| formula | symmetry | case | theory | remark | result |
|---|---|---|---|---|---|
| Au3InSbBi | P21/m | - | HSE06 | doubtful: it includes the strain energy of another functional's geometry | E_f 0.0 eV per atom |
| Hf2O | Pnnm | - | r2SCAN+D3(BJ) | - | atomic volume 15 Å3/atom |
| La4Cs4SeS3Te4 | R3m | - | r2SCAN+D4 | - | direction-averaged hole mass m_h (harmonic mean) 0.654 m0; mixing enthalpy with respect to R3m LaCsSeTe and R3m LaCsSTe 1.181 meV/atom |
| Cs5CuBi2(11-20) surface | R-3m | 9.7 Å film | HISS+SOC | doubtful | electron affinity 2.0 eV |
| CsAuTeSe2(001) surface | C2/c | 10.9 Å film | PBEsol | - | ionization potential (IP) 4.9 eV |
| HfTa2MoC3 | R3m | Nb substituting for Ta (site 1 of 2), 1 in 8 | HSE06 | - | substitution energy E_sub 0.2 eV |
| Mg6MnGa2 | P-62m | - | SevenNet-0 (machine-learned potential) | not the ground state | minimum optical phonon frequency ω_min at the Γ point (imaginary modes negative) 48.75 cm-1 |
| TiHfZr7 | P-6m2 | - | BLYP | doubtful: it includes the strain energy of another functional's geometry | E_f 0.0 eV per atom |